| Crystal | System | Method | Remark | Molecular ΔE_ads (negative for binding) [eV] |
|---|---|---|---|---|
| bare Ru(0001) | tris(tert-butoxy)(hydroxy)silane adsorbed on a full inhibitor layer of aniline (bound by aniline → C6H6N* + ½ H2; 1.9 per nm²), less one molecule per cell,, 1.57 nm² cell | r2SCAN+rVV10 | not checked against measurements | -1.89 |
| amorphous SiO2 with 4.1 OH/nm² | H2 adsorbed on a full inhibitor layer of CF3COOH (bound by CF3COOH + OH* → C2O2F3* + H2O; 3.4 per nm²), 1.45 nm² of surface per supercell | HSE06-D3(BJ)//r2SCAN+rVV10 | r2SCAN+rVV10 missed its lab check on layers' densities and losses; one patch of a glass that a learned potential made; the slab has a lower form | -0.11 |
| clean W(110) | H2 adsorbed on a full inhibitor layer of N,N-dimethylaniline (bound by PhNMe2 → C8H10N* + ½ H2; 2.0 per nm²), 1.48 nm² of surface per supercell | r2SCAN+rVV10 | this method missed its lab check on layers' densities and losses | -0.07 |
| TiN(111), with a full layer of O in the places of the next N, and H on one O in three | tetrakis(tert-butoxo)hafnium adsorbed, 1.62 nm² cell | RPBE//r2SCAN+rVV10 | not checked against measurements; a lower, reacted state exists | 1.98 |
| amorphous HfO2 with 6.7 OH/nm² | HfCl4 adsorbed on a full inhibitor layer of 1-hexyne (bound by BuCCH + OH* → C6H9* + H2O; 5.0 per nm²), 1.19 nm² of surface per supercell | rev-vdW-DF2//r2SCAN+rVV10 | not checked against measurements; one patch of a glass that a learned potential made | -0.37 |
| (NH2 + H)/Si(100)-(2×1) (1 NH2 and 1 H per dimer, all NH2 on the same side of the row) | RuO4 adsorbed, 1.18 nm² of surface per supercell | HSE06-D3(BJ)//r2SCAN+rVV10 | not checked against measurements; a lower, reacted state exists; an electron probably moves on adsorption; its electronic state is in doubt | -0.63 |
| clean Cu(111) | (1-ethyl-1,4-cyclohexadiene)(ethylbenzene)ruthenium adsorbed on a full inhibitor layer of 3-hexyne (bound by hexyne → C6H9* + ½ H2; 2.7 per nm²), 1.48 nm² of surface per supercell | optB88-vdW//r2SCAN+rVV10 | not checked against measurements | -0.88 |
| a-Si3N4 with an areal density of 4.3 per nm² for NH2 and 4.3 per nm² for NH | bis(1-dimethylamino-2-propoxo)copper adsorbed, 2.33 nm² of surface per supercell | r2SCAN+rVV10 | not checked against measurements; one patch of a glass that a learned potential made; the slab has a lower form | -1.33 |
| GaN(0001) with 75% of the surface Ga atoms bearing OH and 25% bearing H2O | RuO4 adsorbed, 1.05 nm² of surface per supercell | optB88-vdW//r2SCAN+rVV10 | not checked against measurements; the polar slab has an unscreened field; the slab has a lower form | -0.44 |